Calculated properties

OsSbSe in No. 14; PBEsol; minimum nearest-neighbour distance 2.446 Å
theta-Al₂Cu (100) surface in No. 140, 15.2 Å thick film; PBE (remark: doubtful: the k-mesh, or the interpolation on it, may be too coarse); minimum nearest-neighbour distance 2.420 Å